{"formula": "CsTa(PO4)2", "sg": "P-3, no. 147", "xc": "r2SCAN+rVV10", "bulk modulus B [GPa]": 25}
{"formula": "Sr5Nb4O15", "sg": "P-3c1", "xc": "r2SCAN", "magnetic moment [μ_B/atom]": 0.00}